crystal	space group	case	functional	result
MgZn3O4	P21/m	neutral Zn vacancy (site 1 of 3), 32-atom cell	r2SCAN	net spin magnetization integrated over the cell 2 μB; maximum local spin moment 0.210 μB
Ir5MgSc6	#71	-	PBEsol	average volume per atom 16.8 Å³/atom